* SrCsAs (space group P4/nmm, No. 129): BEEF-vdW C13 10.87 GPa, C33 27.43 GPa, C44 3.74 GPa, Poisson's ratio (Hill) 0.297, v_L (polycrystal) 2.640 km/s, transverse sound velocity v_t of the polycrystalline aggregate 1.418 km/s
* BeGeN2 (space group I-42d): PBEsol C13 139.5 GPa, C33 343.1 GPa, C44 196.0 GPa, Poisson's ratio (Hill) 0.210, v_L (polycrystal) 8.939 km/s, transverse sound velocity v_t of the polycrystalline aggregate 5.416 km/s
* YGaSe2 (space group R-3m): WC C13 29.81 GPa, C33 76.73 GPa, C44 36.08 GPa, Poisson's ratio (Hill) 0.235, v_L (polycrystal) 4.050 km/s, transverse sound velocity v_t of the polycrystalline aggregate 2.385 km/s
* In2Al5As7 (space group R3m): PBEsol C13 36.29 GPa, C33 129.7 GPa, C44 30.65 GPa, Poisson's ratio (Hill) 0.277, empirically estimated Vickers hardness 5.287 GPa, v_L (polycrystal) 5.111 km/s